Simulation summary

| formula | system | method | remark | zero-point correction to the adsorption energy before reaction [eV] |
|---|---|---|---|---|
| otherwise H-covered Si(001)-2×1 with rebonded SB steps | reaction SiCl2(g) → SiCl2* (addition to dangling bonds; the Si atom bridges the two sites) at two neighbouring rebonded atoms at a step's foot (bare Si and bare Si), 4.73 nm² cell | r2SCAN+rVV10 | one of the step's bonds has already formed | 0.04 |